According to WC, tetragonal HfAu4 (I4/m) (with the lattice vectors of TiAu4) has a density of states N(E) averaged over approximately EF ± 0.2 eV of 0.260 states/eV per atom.